Computed values

Crystal, Space group, Case, Theory, Remark, Result
SrNiO3, Pm-3m, "Zn substituting for Ni, 1 in 8", AM05, doubtful: it includes the strain energy of another functional's geometry, substitution energy -0.39 eV
Ti2IrNiCu2Al2, P-4m2, "neutral Al-on-Ir antisite, 32-atom cell", r²SCAN+rVV10, -, density of states within about 0.4 eV of the Fermi level 0.457 states/eV per atom
Cs₃RbGd₄Se₈, R3̄m, -, r2SCAN, -, volume 32.9 Å³/atom
AuAsTe, -, "(010) film, about 8 Å thick (on the ordered crystal's own axes), with Bi for the outermost As", rVV10, -, work function 4.44 eV